Computed values

With PET-MAD (a learned potential), we obtain for atomic oxygen on a +5% strained Ca(111) surface an adsorption energy of oxygen at a coverage of 1/4 ML of -6.92 eV, an adsorption energy of oxygen on increasing the coverage from 1/4 to 1/2 ML of -6.54 eV, a differential adsorption energy of oxygen on going from 1/2 to 1 monolayer of -6.19 eV and a perpendicular O–substrate stretch at θ = 1/4 ML of 255 cm^-1. With BEEF-vdW (Quantum ESPRESSO), we obtain for O adsorbed on monolayer Li on Pt(111) under +8% strain an adsorption energy of oxygen at a coverage of 1/4 ML of -3.08 eV, an adsorption energy of oxygen on increasing the coverage from 1/4 to 1/2 ML of -2.57 eV, a differential adsorption energy of oxygen on going from 1/2 to 1 monolayer of -2.32 eV, a work function at 1/4 ML relative to the clean surface of 0.37 eV and a perpendicular O–substrate stretch at θ = 1/4 ML of 292 cm^-1. With the mean of r²SCAN and BEEF-vdW, we obtain for oxygen on Ir(111) at +3% strain an adsorption energy of oxygen at a coverage of 1/4 ML of -1.86 eV, an adsorption energy of oxygen on increasing the coverage from 1/4 to 1/2 ML of -1.42 eV, a differential adsorption energy of oxygen on going from 1/2 to 1 monolayer of -0.792 eV, a work function at 1/4 ML relative to the clean surface of 0.06 eV, a perpendicular O–substrate stretch at θ = 1/4 ML of 428 cm^-1 and a layer inversion energy for the two outermost layers under adsorbed oxygen of 0.00 eV per atom. Calculations on atomic oxygen on the Nb monolayer supported on Ir/Pt(111) with PET-MAD (a learned potential) yield an adsorption energy of oxygen at a coverage of 1/4 ML of -6.02 eV, an adsorption energy of oxygen on increasing the coverage from 1/4 to 1/2 ML of -5.54 eV, a differential adsorption energy of oxygen on going from 1/2 to 1 monolayer of -4.87 eV and a perpendicular O–substrate stretch at θ = 1/4 ML of 527 cm^-1. Calculations on O adsorbed on monolayer Re on Zn/Pd(111) under -2% strain with r²SCAN (our DFT code) yield an adsorption energy of oxygen at a coverage of 1/4 ML of -3.62 eV, an adsorption energy of oxygen on increasing the coverage from 1/4 to 1/2 ML of -3.59 eV, a differential adsorption energy of oxygen on going from 1/2 to 1 monolayer of -3.34 eV and a perpendicular O–substrate stretch at θ = 1/4 ML of 574 cm^-1. Calculations on oxygen on a monolayer of Nb on Mo(110) with r²SCAN (our DFT code) yield an adsorption energy of oxygen at a coverage of 1/4 ML of -5.01 eV, an adsorption energy of oxygen on increasing the coverage from 1/4 to 1/2 ML of -4.52 eV, a differential adsorption energy of oxygen on going from 1/2 to 1 monolayer of -3.79 eV and a work function at 1/4 ML relative to the clean surface of -0.09 eV. With r²SCAN (VASP, free layers: 2, k points: 12, layers: 4, spin orbit: False), we obtain for oxygen on a monolayer of Ir on Os(0001) at -4.5% strain an adsorption energy of oxygen at a coverage of 1/4 ML of -1.43 eV, an adsorption energy of oxygen on increasing the coverage from 1/4 to 1/2 ML of -1.07 eV, a work function at 1/4 ML relative to the clean surface of 0.43 eV and a perpendicular O–substrate stretch at θ = 1/4 ML of 544 cm^-1. Calculations on oxygen on Pb(111) at +4% strain with the mean of r²SCAN and BEEF-vdW yield an adsorption energy of oxygen at a coverage of 1/4 ML of -1.47 eV, an adsorption energy of oxygen on increasing the coverage from 1/4 to 1/2 ML of -1.52 eV, a differential adsorption energy of oxygen on going from 1/2 to 1 monolayer of -1.52 eV, a perpendicular O–substrate stretch at θ = 1/4 ML of 232 cm^-1 and a layer inversion energy for the two outermost layers under adsorbed oxygen of 0.00 eV per atom.